[PBEsol] AlGa2InO6 (Cm) (remark: doubtful): directionally averaged hole effective mass (harmonic mean) = 4.200 m_e
[PBE] In2Ag (I4/mmm): a-axis lattice constant = 3.286 Å, cell length c = 12.88 Å, crystal density = 8.063 g/cm3, average nearest-neighbor distance = 3.054 Å, shortest In–neighbor distance in the first coordination shell = 3.054 Å, maximum first-shell bond length around indium = 3.392 Å
[PBEsol] Sn2ScCuO6 (Pmm2): calculated bandgap energy = 0.00 eV
[r²SCAN+rVV10] SnHgBa2H8 (P4mm): mean density of states in a window of roughly ±0.4 eV centred on E_F = 0.091 states/eV per atom
[PBE] SmCo2C2 (Fddd): volume = 11.6 Å3/atom
[GLLB-SC] BiSbSe2Te, two-dimensional crystal: calculated E_g (direct) = 1.971 eV
[r2SCAN] CdPt2Sr2 (Immm), sheared by +2.25% between the [100] and [010] axes: average nearest-neighbor distance = 2.919 Å, shortest Pt–neighbor distance in the first coordination shell = 2.712 Å, maximum first-shell bond length around platinum = 2.824 Å
[PBEsol] PbTaSe2 (P-6m2), under an applied pressure of 2 GPa: mean density of states in a window of roughly ±0.2 eV centred on E_F = 0.407 states/eV per atom, mean magnitude of the group velocity on the Fermi surface = 4.994 10⁵ m/s, directionally averaged bare plasma frequency = 4.337 eV, ω_p (basal plane) = 5.047 eV, free-carrier plasma energy in the c direction = 2.341 eV, direction-averaged resistivity scaling figure of merit (ρ_0λ) = 18.10 10⁻¹⁶ Ω m²
[LDA] NbTaP2 (Imm2), (010)-plane biaxial strain: +0.5%: E_strained − E_unstrained = 0.746 meV/atom, mean biaxial stress (tension positive) = 1.761 GPa
[r2SCAN] CaBaHfZrO6 (Pm), +3% uniaxial strain along [100], other dimensions held: average electron effective mass = 0.78 m_e
[PBEsol] NbTaLiNaO6 (R3): E_f = -2.66 eV/atom
[r2SCAN] bct Sn (I4/mmm): bulk modulus = 51 GPa; vs observed: bulk modulus 56.65 GPa (body-centered tetragonal, high-pressure phase, extrapolated to zero pressure, diamond anvil XRD)
[PW91] PbSb2Te4, sheet: CBM depth below vacuum = 4.43 eV
[PBE] Ga16Co3Tb4 (P4/mmm) (remark: 4f levels left out): calculated gap between occupied and unoccupied bands at the sampled k-points (may overestimate the band gap, reported as 0 below 0.1 eV) = 0.00 eV
[PET-OMat-S+D3(BJ) (machine-learned potential)] MoWSSe3 (P3m1), (0001)-plane biaxial strain: +1.5%: volume = 19.7 Å3/atom
[PBE] Al2GaNi2Pt (Cmmm): a-axis lattice constant = 4.209 Å, length of lattice vector b = 12.42 Å, cell length c = 3.033 Å, crystal density = 9.133 g/cm3, average nearest-neighbor distance = 2.522 Å
[r2SCAN] In2KCP (P4mm): volume = 25.6 Å3/atom
[WC] Zn2PdPt (Pmmm), (001)-plane biaxial strain: +2%: Fermi-level density of states = 0.201 states/eV per atom, mean magnitude of the group velocity on the Fermi surface = 11.07 10⁵ m/s, E_strained − E_unstrained = 10.69 meV/atom, mean biaxial stress (tension positive) = 5.750 GPa
[PBE] MgGeO3 ilmenite, keeping the MgCoO3 lattice: polycrystalline shear modulus in the Voigt-Reuss-Hill approximation = 104.7 GPa, E_Hill = 267.7 GPa, c11 = 382.7 GPa, c12 = 157.6 GPa, c13 = 107.4 GPa
[PBE] NaCl-type AgCl: calculated E_g (direct) = 2.871 eV; vs observed: smallest direct gap 5.15 eV
[PBE] MoSe2, two-dimensional crystal, in-plane uniaxial ε = +1%, ⊥ shortest lattice translation (remark: without LO-TO splitting): highest phonon wavenumber at q = 0 (without LO–TO splitting) = 341 cm^-1
[MACE-MPA-0 (machine-learned potential)] Co8Ge3Si (Pmm2): volume = 11.5 Å3/atom
[PBE+D3(BJ)] MoSnS4 (P-6m2), (0001)-plane biaxial strain: +0.75%: volume = 19.7 Å3/atom
[HSE06@PBE] Ca2CdSnF8 (P4mm), on the lattice of Ca2PbSnF8: calculated E_g (direct) = 4.555 eV
[WC] Sn2NiCu2Ag3 (R3m): mean density of states in a window of roughly ±0.2 eV centred on E_F = 0.365 states/eV per atom
[PBEsol] FeMg3F8 (Cmmm), sheared by +1.8% between the [010] and [100] axes: average nearest-neighbor distance = 1.993 Å, shortest F–neighbor distance in the first coordination shell = 1.979 Å, maximum first-shell bond length around fluorine = 2.093 Å
[WC] rock-salt CdTe (Fm-3m): mean density of states in a window of roughly ±0.2 eV centred on E_F = 0.437 states/eV per atom, mean magnitude of the group velocity on the Fermi surface = 5.897 10⁵ m/s
[HSE06] AsPN2I4 (Cm): calculated bandgap energy = 1.96 eV
[PBEsol] NbHfN2 (C2/m): mean Nb-site bond distance (CN = 6) = 2.246 Å
[PBEsol] chalcopyrite GaAgSe2 (remark: doubtful: the gap is so narrow that the bands may be inverted): directionally averaged hole effective mass (harmonic mean) = 0.084 m_e
[PBEsol] WTiLi2O6 (P4/m): E_f = -2.46 eV/atom
[rigid-ion Morse (force field)] TiSi3O8 (P3), under an applied pressure of 1.5 GPa: volume = 17.6 Å3/atom